First-principles data

compound & space group & functional & result \\
\hline
HfTi3O8 & C222 & DFT (r2SCAN) & lattice constant a 5.415 Å; lattice constant b 9.851 Å; lattice constant c 5.422 Å \\
Sc$_2$SnO$_2$ & I4/mmm, tetragonal & DFT (r2SCAN) & density of states within about 0.2 eV of the Fermi level 0.182 states/eV per atom; shear modulus (Hill average) 31.53 GPa; Young's modulus (Hill average) 83.59 GPa; elastic constant C11 159.1 GPa; elastic constant C12 82.01 GPa; elastic constant C13 31.89 GPa \\